Computed values

crystal; symmetry; system; method; remark; E_form [eV]
ordered Sc₀.₈In₀.₂N; R-3m, rhombohedral; neutral F in an interstitial position (Fᵢ), 30-atom host supercell, chemical potentials taken from the elemental phases; r2SCAN; -; 0.88
AuCu3-type YIn₃; Pm-3m, cubic; neutral vacancy on the Y sublattice (V_Y), In-rich limit, 32-atom supercell; r2SCAN; doubtful; 0.43
ordered W₀.₅Mo₀.₅Si₂; P2₁/m, monoclinic; neutral vacancy on the Si sublattice (V_Si) (next to 3 Mo, 5 Si and 2 W), 24-atom host supercell, chemical potentials taken from the elemental phases; PBEsol; -; 3.21
ordered Sn₀.₇₅Si₀.₂₅S₂; -; neutral vacancy on the S sublattice (V_S) (site 2 of 3) in a sheet, 24-atom host supercell, chemical potentials taken from the elemental phases; LDA; doubtful: it includes the strain energy of another functional's geometry; 1.66
CdZn₂Te₃; P3m1, trigonal; neutral F in an interstitial position (Fᵢ), 24-atom host supercell, chemical potentials taken from the elemental phases; SevenNet-0 (machine-learned potential); -; -2.26
HfSnO₄; Cmmm, orthorhombic; neutral Li in an interstitial position (Liᵢ), 24-atom host supercell, chemical potentials taken from the elemental phases; MACE-MPA-0 (machine-learned potential); -; -0.99
GeBi2Te4; R3m; neutral Ge vacancy, 28-atom cell, from the pure elements; rVV10; -; 1.30
HfZrTiGeO₈; I-4, tetragonal; neutral vacancy on the O sublattice (V_O) (next to 1 Ge), 24-atom host supercell, chemical potentials taken from the elemental phases; PBEsol; -; 3.98
LiBC; P6₃/mmc, hexagonal; neutral vacancy on the B sublattice (V_B), 54-atom host supercell, chemical potentials taken from the elemental phases; MACE-MPA-0 (machine-learned potential); -; 4.40
delafossite LaCuO₂; -; neutral vacancy on the Cu sublattice (V_Cu), 32-atom host supercell, chemical potentials taken from the elemental phases; r2SCAN; doubtful: it includes the strain energy of another functional's geometry; 1.78
InGaO3; R32; neutral Ga-on-In antisite, 40-atom cell, from the pure elements; PBE+D3(BJ); doubtful: it includes the strain energy of another functional's geometry; -0.69
SnZnSeTe; R3m, rhombohedral; neutral vacancy on the Se sublattice (V_Se), 28-atom host supercell, chemical potentials taken from the elemental phases; PBE+D3(BJ); -; 2.12
Si4GeC3; P-43m; neutral C-on-Si antisite, 32-atom cell, from the pure elements; LDA; doubtful: it includes the strain energy of another functional's geometry; 3.69
ScAlN2; P3m1; neutral Sc-on-Al antisite, 36-atom cell, from the pure elements; WC; doubtful: it includes the strain energy of another functional's geometry; -1.04
antiperovskite Ca₃SnO; Pm-3m, cubic; neutral vacancy on the Sn sublattice (V_Sn), 35-atom host supercell, chemical potentials taken from the elemental phases; PET-MAD-S 1.6 (machine-learned potential); -; 4.04
NbWSSe₃; P3m1, trigonal; neutral Nb on the W site (Nb_W), 24-atom host supercell, chemical potentials taken from the elemental phases; MS2; doubtful: it includes the strain energy of another functional's geometry; -0.96
ZnO; F-43m, cubic; neutral vacancy on the Zn sublattice (V_Zn), Zn-rich limit, 32-atom supercell; PBE; doubtful: it includes the strain energy of another functional's geometry; 5.15
VCoSi; F-43m; neutral V-on-Si antisite, 24-atom cell, from the pure elements; PBE; -; 3.61
ordered W₀.₅Mo₀.₅S₁.₅Se₀.₅; P3m1, trigonal; neutral Se on the S site (Se_S) (site 3 of 3), 24-atom host supercell, chemical potentials taken from the elemental phases; rev-vdW-DF2; doubtful: it includes the strain energy of another functional's geometry; 0.66
ZrSnC₂; P3m1, trigonal; neutral vacancy on the Sn sublattice (V_Sn) (site 3 of 4), 48-atom host supercell, chemical potentials taken from the elemental phases; SevenNet-l3i5+D3(BJ) (machine-learned potential); -; 3.98
ordered In₀.₈Al₀.₂As; Cm, monoclinic; neutral vacancy on the As sublattice (V_As) (site 3 of 5), 30-atom host supercell, chemical potentials taken from the elemental phases; PBEsol+D3(BJ); doubtful: it includes the strain energy of another functional's geometry; 2.46
Nb₂MoN₃; Cmcm, orthorhombic; neutral C in an interstitial position (Cᵢ), 36-atom host supercell, chemical potentials taken from the elemental phases; PBEsol; doubtful: it includes the strain energy of another functional's geometry; 4.37
Pt₃NiSi₄; Pm, monoclinic; neutral Ni self-interstitial (Niᵢ), 32-atom host supercell, chemical potentials taken from the elemental phases; r2SCAN; -; 0.34
hexagonal close-packed Os; -; neutral vacancy (V_Os), 36-atom host supercell, chemical potentials taken from the elemental phases; r2SCAN; -; 3.14
ordered Ge₀.₅Si₀.₅O₂; C222₁, orthorhombic; neutral vacancy on the Si sublattice (V_Si), 24-atom host supercell, chemical potentials taken from the elemental phases; r2SCAN; -; 15.48
Mg₅ZnCdSe₇; Imm2, orthorhombic; neutral vacancy on the Se sublattice (V_Se) (site 2 of 7), 28-atom host supercell, chemical potentials taken from the elemental phases; LDA; -; 2.80
Bi2Se; P-3m1; neutral Se vacancy (6-fold site), 36-atom cell, Se-rich; MACE-MPA-0 (machine-learned potential); -; 1.20
GaAl2N3; Immm; neutral H interstitial, 30-atom cell, from the pure elements; revPBE; doubtful: it includes the strain energy of another functional's geometry; 3.72
ordered Sc₀.₄In₀.₂Al₀.₄N; R-3m, rhombohedral; neutral vacancy on the N sublattice (V_N) (next to 3 Al and 3 Sc), 40-atom host supercell, chemical potentials taken from the elemental phases; PBEsol; -; 4.22
alpha-Zr; P6₃/mmc, hexagonal; neutral Zr self-interstitial (Zrᵢ), 36-atom host supercell, chemical potentials taken from the elemental phases; PBE; doubtful: it includes the strain energy of another functional's geometry; 4.18
GaAl5P6; Cm; neutral P vacancy (site 5 of 6), 36-atom cell, from the pure elements; rSCAN; doubtful: it includes the strain energy of another functional's geometry; 4.63
willemite-II Si₃N₄; -; neutral vacancy on the N sublattice (V_N), Si-rich limit, 28-atom supercell; PBE+D3(BJ); doubtful: it includes the strain energy of another functional's geometry; 3.45